Q: What does r²SCAN+rVV10 give for ZrMn$_{2}$S$_{6}$ in P$\bar{3}$m1, #164?
A: The net spin moment is 0.67 μB per atom.

Q: What does HISS give for FePt$_{2}$Ni in C2/m, #12 (remark: doubtful: it relaxed to a cell whose proportions differ from the given one's by over 8%)?
A: The net spin moment is 1.36 μB per atom.

Q: What does r2SCAN give for NbIrCoAl in F$\bar{4}$3m, #216?
A: The net spin moment is 0.50 μB per atom.

Q: What does r2SCAN give for CrC$_{2}$ in P6/mmm, #191 (remark: not the ground state)?
A: The net spin moment is 0.80 μB per atom.